DFT results

- Ir (space group Fm-3m), Ge on Ir's site at the 1/2⟨110⟩ 60° dislocation, 1/2⟨110⟩(111) slip system, dislocation line along ⟨110⟩, one defect every 8.1 Å along the dislocation: DFT-PBEsol lowest-energy site to core center distance 3.5 Å